Computed values

crystal; system; theory; remark; result
the gas-phase abstraction SiH2Cl2 + Cl → SiHCl2 + HCl; -; r²SCAN-D4//ωB97X-D3(BJ); -; enthalpy change of the reaction at 298 K -63.9 kJ mol⁻¹
the gas-phase reaction SiH3CH3 → CH4 + SiH2; -; RPBE//PBE0-D3(BJ); not checked against measurements; reaction enthalpy Δ_rH at T = 298 K 203.4 kJ mol⁻¹
gas-phase reaction SiMe2(NMe2)2 + NH3 → SiMe(NH2)(NMe2)2 + CH4; -; PBE0-D3(BJ); -; "reaction enthalpy ΔH_r at T = 298 K -62.3 kJ mol⁻¹; reaction entropy at 298 K and 1 bar -6 J/(mol K)"
gas-phase reaction WI3 → WI2 + I; -; PBE0-D3(BJ); not checked against measurements; "reaction enthalpy Δ_rH at T = 298 K 293.1 kJ mol⁻¹; reaction entropy at 298 K and 1 bar 139 J/(mol K)"
gas-phase reaction TaMe5 + H2S → TaMe4(SH) + CH4; -; r²SCAN-D4//PBE0-D3(BJ); not checked against measurements; reaction enthalpy ΔH_r at T = 298 K -129.9 kJ mol⁻¹
gas-phase reaction ZnH2 → Zn + H2; -; PBE0-D3(BJ); not checked against measurements; "reaction enthalpy ΔH_r at T = 298 K -6.5 kJ mol⁻¹; reaction entropy at 298 K and 1 bar 91 J/(mol K)"
gas-phase reaction RuO4 + SiH3OH → RuO3(OSiH3)(OH); "second reactant: a molecular model of a lone silanol, in its smallest model; surface modeled: silica"; r²SCAN-D4//ωB97X-D3(BJ); "not checked against measurements; a species has a lower, rearranged form"; enthalpy change of the reaction at 298 K 73.6 kJ mol⁻¹
gas-phase reaction Hf(CH3O)3Cp + SiH3NHSiH3 → Hf(N(SiH3)2)(CH3O)3 + CpH; "second reactant: a molecular model of an imide bridge; surface modeled: silicon nitride"; PBE0-D3(BJ)//ωB97X-D3(BJ); not checked against measurements; enthalpy change of the reaction at 298 K 48.4 kJ mol⁻¹
the gas-phase reaction InMe2(NiPr2) → InMe2(NHiPr) + propene; -; CCSD(T)//PBE0-D3(BJ); not checked against measurements; reaction enthalpy ΔH_r at T = 298 K 66.2 kJ mol⁻¹
the gas-phase reaction SiH3(NMe2) + NH3 → SiH2(NH2)(NMe2) + H2; -; ωB97M-V//PBE0-D3(BJ) in PySCF; -; reaction enthalpy ΔH_r at T = 298 K -55.0 kJ mol⁻¹
gas-phase ligand-exchange reaction BBr3 + BH3 → BHBr2 + BH2Br; -; PBE0-D3(BJ)//ωB97X-D3(BJ); not checked against measurements; enthalpy change of the reaction at 298 K -28.1 kJ mol⁻¹
gas-phase silylation reaction Rh(CH2CHCH2)3 + Si2H6 → Rh(CH2CHCH2)2(SiH3) + SiH3CH2CHCH2; -; PBE0-D3(BJ)//ωB97X-D3(BJ); not checked against measurements; enthalpy change of the reaction at 298 K -46.3 kJ mol⁻¹
gas-phase reaction ZrCl4 + HF → ZrFCl3 + HCl; -; ωB97M(2)//PBE0-D3(BJ); not checked against measurements; reaction enthalpy ΔH_r at T = 298 K -23.4 kJ mol⁻¹
gas-phase reaction Hf(OiPr)4 + HF → HfF(OiPr)3 + iPrOH; -; ωB97M(2)//PBE0-D3(BJ); not checked against measurements; reaction enthalpy ΔH_r at T = 298 K -42.7 kJ mol⁻¹
the gas-phase oxidative addition WCp2 + SiH2Cl2 → WH(SiHCl2)Cp2; -; r²SCAN-D4//ωB97X-D3(BJ); "the same calculation in ωB97M-V missed its lab check on transition metals' reaction enthalpies; strong spin-orbit coupling is left out"; enthalpy change of the reaction at 298 K -221.4 kJ mol⁻¹
gas-phase silylation reaction ScBr3 + SiH4 → Sc(SiH3)Br2 + HBr; -; ωB97M-V//ωB97X-D3(BJ); not checked against measurements; "enthalpy change of the reaction at 298 K 221.0 kJ mol⁻¹; Gibbs free energy of reaction at 100 °C and 1 bar 210.6 kJ mol⁻¹; Gibbs free energy of reaction at 200 °C and 1 bar 207.8 kJ mol⁻¹; Gibbs free energy of reaction at 300 °C and 1 bar 204.9 kJ mol⁻¹; Gibbs free energy of reaction at 400 °C and 1 bar 201.9 kJ mol⁻¹"
gas-phase ligand-exchange reaction RhCl(PF3)2 + SiH2Cl2 → RhH(PF3)2 + SiHCl3; -; PW6B95-D3(BJ)//ωB97X-D3(BJ); not checked against measurements; enthalpy change of the reaction at 298 K 2.6 kJ mol⁻¹
bimolecular gas-phase abstraction step H + MoI4 → MoI3 + HI; -; ωB97M-V//ωB97X-D3(BJ); this method missed its lab check on transition metals' reaction enthalpies; "enthalpy change of the reaction at 298 K -97.2 kJ mol⁻¹; Gibbs free energy of reaction at 100 °C and 1 bar -119.2 kJ mol⁻¹; Gibbs free energy of reaction at 200 °C and 1 bar -125.4 kJ mol⁻¹; Gibbs free energy of reaction at 300 °C and 1 bar -131.5 kJ mol⁻¹; Gibbs free energy of reaction at 400 °C and 1 bar -137.4 kJ mol⁻¹"
the gas-phase oxidative addition Mo(CH2CHCH2)Cp(CO) + NH3 → MoH(CH2CHCH2)(NH2)Cp(CO); -; r²SCAN-D4//ωB97X-D3(BJ); the same calculation in ωB97M-V missed its lab check on transition metals' reaction enthalpies; enthalpy change of the reaction at 298 K -25.3 kJ mol⁻¹
gas-phase ligand-exchange reaction MoCl5 + SiH(CH3)3 → MoHCl4 + SiCl(CH3)3; -; PBE0-D3(BJ)//ωB97X-D3(BJ); not checked against measurements; enthalpy change of the reaction at 298 K -57.3 kJ mol⁻¹
gas-phase reaction Hf(NEtMe)4 → HfH(NEtMe)3 + MeN=CHMe; -; PBE0-D3(BJ); not checked against measurements; "reaction enthalpy ΔH_r at T = 298 K 172.9 kJ mol⁻¹; reaction entropy at 298 K and 1 bar 179 J/(mol K)"
gas-phase reaction ZrCl3(NEt2) → ZrHCl3 + EtN=CHMe; -; r²SCAN-D4//PBE0-D3(BJ); not checked against measurements; reaction enthalpy ΔH_r at T = 298 K 219.8 kJ mol⁻¹
the gas-phase reaction Al(CH3CH(CH2)CH3)I2 → Al(CH3CH(CH2)CH3)I + I; -; ωB97M-V//PBE0-D3(BJ); not checked against measurements; reaction enthalpy Δ_rH at T = 298 K 337.4 kJ mol⁻¹
gas-phase silylation reaction SiH2Cl2 + Si2H6 → SiH3SiH2Cl + SiH3Cl; -; CCSD(T)//ωB97X-D3(BJ); not checked against measurements; enthalpy change of the reaction at 298 K 8.9 kJ mol⁻¹
the gas-phase reaction Rh(C2H4)2Cp → Rh(C2H4)Cp + C2H4; -; ωB97M(2)//PBE0-D3(BJ); not checked against measurements; reaction enthalpy Δ_rH at T = 298 K 181.3 kJ mol⁻¹
gas-phase reaction MoOF4 + H2 → Mo(O)HF3 + HF; -; ωB97M(2)//PBE0-D3(BJ); not checked against measurements; reaction enthalpy ΔH_r at T = 298 K 107.6 kJ mol⁻¹
gas-phase reaction Ge(NMe2)4 + H2S → Ge(NMe2)3(SH) + HNMe2; -; r²SCAN-D4//PBE0-D3(BJ); not checked against measurements; reaction enthalpy ΔH_r at T = 298 K -36.7 kJ mol⁻¹
the gas-phase reaction SiI3OCH3 → SiHI3 + HCHO; -; r²SCAN-D4//PBE0-D3(BJ); not checked against measurements; reaction enthalpy Δ_rH at T = 298 K 197.8 kJ mol⁻¹
the gas-phase oxidative addition Rh(C2H4)Cp + SiH2Cl2 → RhH(SiHCl2)(C2H4)Cp; -; ωB97M-V//ωB97X-D3(BJ); this method missed its lab check on transition metals' reaction enthalpies; "enthalpy change of the reaction at 298 K -199.1 kJ mol⁻¹; Gibbs free energy of reaction at 100 °C and 1 bar -132.0 kJ mol⁻¹; Gibbs free energy of reaction at 200 °C and 1 bar -113.4 kJ mol⁻¹; Gibbs free energy of reaction at 300 °C and 1 bar -94.8 kJ mol⁻¹; Gibbs free energy of reaction at 400 °C and 1 bar -76.3 kJ mol⁻¹"
the gas-phase reaction MoHI3 → MoI2 + HI; -; PBE0-D3(BJ); not checked against measurements; "reaction enthalpy ΔH_r at T = 298 K 191.7 kJ mol⁻¹; reaction entropy at 298 K and 1 bar 153 J/(mol K)"
gas-phase protolysis WH2Cp2 + HCOOH → WH2(HCOO)Cp + CpH; -; PW6B95-D3(BJ)//ωB97X-D3(BJ); the same calculation in ωB97M-V missed its lab check on transition metals' reaction enthalpies; enthalpy change of the reaction at 298 K 149.9 kJ mol⁻¹
gas-phase ligand exchange Rh(acac)(cod) + Al(CH3)3 → Rh(CH3)(cod) + Al(acac)(CH3)2; acac: acetylacetonate, cod: 1,5-cyclooctadiene; ωB97M-V//ωB97X-D3(BJ); not checked against measurements; "enthalpy change of the reaction at 298 K -52.1 kJ mol⁻¹; Gibbs free energy of reaction at 100 °C and 1 bar -56.5 kJ mol⁻¹; Gibbs free energy of reaction at 200 °C and 1 bar -58.8 kJ mol⁻¹; Gibbs free energy of reaction at 300 °C and 1 bar -61.2 kJ mol⁻¹; Gibbs free energy of reaction at 400 °C and 1 bar -63.7 kJ mol⁻¹"